Simulation summary

Crystal & Case & Method & Remark & Decades of uptake selectivity, TiN(100) over Al₂O₃, at 150 °C & Decades of uptake selectivity, TiN(100) over Al₂O₃, at 250 °C & Decades of uptake selectivity, TiN(100) over Al₂O₃, at 350 °C \\
\hline
bare TiN(100) against amorphous Al₂O₃ terminated by 7.2 OH per nm² & initial uptake of bis(ethylbenzene)molybdenum after the inhibitor acetic acid (100 Pa; a full layer wherever it stays), under 10 Pa of precursor & transition-state theory on optB88-vdW//r²SCAN+rVV10 (no better than guessing on published processes) & r2SCAN+rVV10 missed its lab check on sticking probabilities; first steps on ideal surfaces, not a film's selectivity; one patch of a glass that a learned potential made; the slab has a lower form; this approach missed its lab check on selectivity; uptake on Al2O3 is rough; uptake on TiN(100) is rough & -27.4 & -22.7 & -19.2 \\